DFT results

* Cd4Hg2SeTe5 [P3m1, #156]: MACE-MPA-0 (machine-learned potential) arithmetic mean of the Voigt and Reuss shear moduli 12.10 GPa, Young's modulus (Voigt–Reuss–Hill average) 32.44 GPa, elastic stiffness coefficient c11 52.53 GPa, elastic stiffness coefficient c12 30.13 GPa, elastic stiffness coefficient c13 20.28 GPa, elastic stiffness coefficient c33 58.08 GPa
* In2Ru3Ta [P4/mmm, #123]: HSE06 average volume per atom 16.0 Å³/atom